DFT results

Ta2O5 [Cmmm] was studied in WC (remark: doubtful: it includes the strain energy of another functional's geometry), where its energy relative to the Pbam structure equals -93.26 meV/atom.